According to DFT (PBEsol), Cu$_{2}$NiTe$_{3}$ in #187 (remark: doubtful) has a DOS within ~0.4 eV of E$_{F}$ of 0.665 states/eV per atom. According to DFT (PBEsol), Sr3MgFe2O6 in P4/mmm has a DOS within ~0.4 eV of E$_{F}$ of 0.358 states/eV per atom, a spin polarisation in the vicinity of the Fermi level of -71.67 % and a maximum local spin moment of 2.741 μB.